Computed values

B3LYP-D4/C-PCM gives the first saddle point on the aqueous acid-hydrolysis path with H3O⁺ for Ge-Si bond cleavage in the SiGe model cluster Ge(OH)3-SiH3 (3 further explicit waters, etchant at 1 mol/L, dissociative path; at this point: Ge-Si breaks and H transfer) a germanium–silicon separation along the bond to the leaving group of 2.695 angstrom and an unsigned wavenumber of the imaginary mode of 1197 cm⁻¹.
B3LYP-D4/C-PCM predicts that the third transition state in the aqueous oxidation of the Ge-Si bond of Ge(OH)3-SiH3 (a cluster model of SiGe) by H2O2 with NH3 (3 further explicit waters, etchant at 1 mol/L, its parts already together, multistep oxidation; at this point: Ge-O forms, O-O breaks and 2 H transfers) has a germanium–silicon separation along the bond to the leaving group of 2.942 angstrom, an unsigned wavenumber of the imaginary mode of 420 cm⁻¹, a forming Ge–O bond distance of 2.464 angstrom and an angle θ between the incipient bond and the bond to the leaving group (LG) of 35 deg.
B3LYP-D4/C-PCM predicts that the first intermediate in the aqueous oxidation of the Ge-Si bond of Ge(OH)3-SiH3 (a cluster model of SiGe) by H2O2 with NH3 (3 further explicit waters, etchant at 1 mol/L, its parts already together, multistep oxidation; at this point: with the bond whole) has a germanium–silicon separation along the bond to the leaving group of 2.738 angstrom.
B3LYP-D4/C-PCM gives the first intermediate in the aqueous cleavage of the Ge-Si bond of Ge(OH)-Si at a corner of a ten-atom cage cut from silicon and capped with H, as on a (111) face, with Si elsewhere (a cluster model of SiGe) by OH⁻ (3 further explicit waters, etchant at 1 mol/L, associative path; at this point: adduct) a germanium–silicon separation along the bond to the leaving group of 2.408 angstrom.